{"formula": "Mg2MnVO6", "sg": "P4/mmm", "xc": "DFT (PBE)", "density [g/cm³]": 3.989, "mean distance to the nearest neighbour [Å]": 1.984, "lattice constant a [Å]": 3.742, "lattice constant c [Å]": 7.446, "mean distance from the Mg site to its 12 nearest neighbours [Å]": 2.649}
{"formula": "Cr3AlN", "sg": "Pm-3m", "xc": "DFT (PBEsol)", "density [g/cm³]": 6.041, "mean distance to the nearest neighbour [Å]": 2.048, "lattice constant a [Å]": 3.783, "mean distance from the Al site to its 12 nearest neighbours [Å]": 2.675}
{"formula": "LaBiAl2O6", "sg": "P42/mcm", "xc": "DFT (PBEsol)", "density [g/cm³]": 7.700, "mean distance to the nearest neighbour [Å]": 2.016, "lattice constant a [Å]": 5.309, "lattice constant c [Å]": 7.618}
{"formula": "Y2In3GaN6", "sg": "Cm", "xc": "DFT (r2SCAN)", "density [g/cm³]": 5.969, "mean distance to the nearest neighbour [Å]": 2.112, "lattice constant a [Å]": 11.80, "lattice constant b [Å]": 3.552, "lattice constant c [Å]": 9.876, "β of the conventional cell [°]": 114.7}
{"formula": "MgHg3S2Se2", "sg": "Cm", "xc": "DFT (PBEsol)", "density [g/cm³]": 6.654, "mean distance to the nearest neighbour [Å]": 2.530, "lattice constant a [Å]": 13.97, "lattice constant b [Å]": 4.233, "lattice constant c [Å]": 7.277, "β of the conventional cell [°]": 100.2}
{"formula": "LiNaO", "sg": "P4/nmm", "xc": "DFT (PBEsol)", "density [g/cm³]": 2.525, "mean distance to the nearest neighbour [Å]": 2.117, "lattice constant a [Å]": 3.363, "lattice constant c [Å]": 5.342, "mean distance from the Li site to its 4 nearest neighbours [Å]": 1.988}
{"formula": "GeZrO4", "sg": "Pmn21", "xc": "DFT (r2SCAN)", "density [g/cm³]": 5.677, "mean distance to the nearest neighbour [Å]": 1.941, "lattice constant a [Å]": 3.096, "lattice constant b [Å]": 9.329, "lattice constant c [Å]": 4.615, "mean distance from the Ge site to its 6 nearest neighbours [Å]": 1.935}
{"formula": "In3Al2N5", "sg": "Imm2", "xc": "DFT (PBEsol)", "density [g/cm³]": 5.884, "mean distance to the nearest neighbour [Å]": 1.974, "lattice constant a [Å]": 3.328, "lattice constant b [Å]": 16.73, "lattice constant c [Å]": 4.750, "mean distance from the N site to its 4 nearest neighbours [Å]": 2.054}
{"formula": "Mo4Cr3N7", "sg": "C2/m", "xc": "DFT (PBEsol)", "density [g/cm³]": 8.126, "mean distance to the nearest neighbour [Å]": 2.053, "lattice constant a [Å]": 9.794, "lattice constant b [Å]": 4.141, "lattice constant c [Å]": 6.548, "β of the conventional cell [°]": 101.0}
{"formula": "MgZnO2", "sg": "P4/mmm", "xc": "DFT (r2SCAN)", "density [g/cm³]": 5.301, "mean distance to the nearest neighbour [Å]": 2.118}
{"formula": "ZrPtSi4", "sg": "Amm2", "xc": "DFT (PBEsol)", "density [g/cm³]": 7.242, "mean distance to the nearest neighbour [Å]": 2.620, "lattice constant a [Å]": 4.149, "lattice constant b [Å]": 3.552, "lattice constant c [Å]": 12.40, "mean distance from the Zr site to its 10 nearest neighbours [Å]": 2.794}
{"formula": "W2N", "sg": "I41/amd", "xc": "DFT (PBEsol)", "density [g/cm³]": 17.74, "mean distance to the nearest neighbour [Å]": 2.098, "lattice constant a [Å]": 4.254, "lattice constant c [Å]": 7.896, "mean distance from the W site to its 3 nearest neighbours [Å]": 2.120, "measured": "W2N (cubic, Fm-3m): density 17.8 g/cm³ (298 K)"}
{"formula": "Al2Co", "sg": "I4/mmm", "xc": "DFT (PBE)", "density [g/cm³]": 4.847, "mean distance to the nearest neighbour [Å]": 2.506, "lattice constant a [Å]": 3.044, "lattice constant c [Å]": 8.348, "mean distance from the Co site to its 12 nearest neighbours [Å]": 2.660}
{"formula": "Hf2Si2PBr", "sg": "P4mm", "xc": "DFT (PBE)", "density [g/cm³]": 8.017, "mean distance to the nearest neighbour [Å]": 2.663, "lattice constant a [Å]": 3.577, "lattice constant c [Å]": 8.483, "mean distance from the Br site to its 5 nearest neighbours [Å]": 2.848}
{"formula": "VZrC2", "sg": "P4/mmm", "xc": "DFT (PBE)", "density [g/cm³]": 6.192, "mean distance to the nearest neighbour [Å]": 2.210, "lattice constant a [Å]": 3.175, "lattice constant c [Å]": 4.420, "mean distance from the V site to its 6 nearest neighbours [Å]": 2.234}
{"formula": "GaP", "xc": "DFT (PBEsol)", "density [g/cm³]": 4.165, "mean distance to the nearest neighbour [Å]": 2.354, "lattice constant a [Å]": 5.435, "shortest distance from Ga to another atom [Å]": 2.354, "measured": "density 4.14 g/cm³, a = 5.451 Å (zincblende, 300 K)"}
{"formula": "Sr2SO", "sg": "P4/mmm", "xc": "DFT (PBEsol)", "density [g/cm³]": 4.159, "mean distance to the nearest neighbour [Å]": 2.813, "lattice constant a [Å]": 3.978, "lattice constant c [Å]": 5.634, "mean distance from the Sr site to its 6 nearest neighbours [Å]": 2.814}
{"formula": "InSb", "sg": "R-3m", "xc": "DFT (PBEsol)", "remark": "doubtful: the k-mesh, or the interpolation on it, may be too coarse", "density [g/cm³]": 7.511, "mean distance to the nearest neighbour [Å]": 3.298, "lattice constant a [Å]": 3.298, "lattice constant c [Å]": 16.66, "mean distance from the In site to its 12 nearest neighbours [Å]": 3.332, "measured": "InSb (cubic, F-43m): density 5.78 g/cm³"}
{"formula": "Ga4NP2As", "sg": "R3m", "xc": "DFT (PBE)", "density [g/cm³]": 4.634, "mean distance to the nearest neighbour [Å]": 2.250, "lattice constant a [Å]": 3.788, "lattice constant c [Å]": 37.18, "mean distance from the Ga site to its first shell of neighbours [Å]": 2.319}
{"formula": "Y3ScIn4Ga4N12", "sg": "P3m1", "xc": "DFT (PBEsol)", "density [g/cm³]": 7.117, "mean distance to the nearest neighbour [Å]": 2.227, "lattice constant a [Å]": 6.507, "lattice constant c [Å]": 7.750, "mean distance from the Ga site to its 6 nearest neighbours [Å]": 2.208}
{"formula": "W2HfSi6", "sg": "C2/m", "xc": "DFT (PBE)", "density [g/cm³]": 9.060, "mean distance to the nearest neighbour [Å]": 2.639, "lattice constant a [Å]": 8.657, "lattice constant b [Å]": 3.260, "lattice constant c [Å]": 9.993, "β of the conventional cell [°]": 111.7}
{"formula": "BAl3As4", "sg": "P-4m2", "xc": "DFT (PBE)", "density [g/cm³]": 3.864, "mean distance to the nearest neighbour [Å]": 2.366, "lattice constant a [Å]": 3.867, "lattice constant c [Å]": 11.25, "mean distance from the B site to its 4 nearest neighbours [Å]": 2.241}
{"formula": "Sn3Zr2TiO9", "sg": "Amm2", "xc": "DFT (PBEsol)", "density [g/cm³]": 5.923, "mean distance to the nearest neighbour [Å]": 2.004, "lattice constant a [Å]": 3.987, "lattice constant b [Å]": 5.766, "lattice constant c [Å]": 17.81, "mean distance from the Sn site to its first shell of neighbours [Å]": 2.416}
{"formula": "LaB12Pb", "sg": "P4/mmm", "xc": "DFT (PBEsol)", "density [g/cm³]": 5.473, "mean distance to the nearest neighbour [Å]": 1.871, "lattice constant a [Å]": 4.160, "lattice constant c [Å]": 8.341, "mean distance from the Pb site to its 24 nearest neighbours [Å]": 3.070}